Calculated properties

gaseous NiF(dmamp)⁺, doublet, cation of: (1-dimethylamino-2-methyl-2-propoxo)fluoronickel by PBE0-D3(BJ)//ωB97X-D3(BJ) => electronic energy of the quartet relative to the doublet 0.45 eV